Calculations on mercury incorporated on the zirconium sublattice in monoclinic zirconia (defect charge -1, electron spin 1/2, point symmetry ~C1) with r²SCAN on HSE06 geometries (remark: this charge is never the stable one) yield a total mercury spin population of 0.20 electrons, a total oxygen spin population of 0.82 electrons and a total zirconium spin population of -0.01 electrons.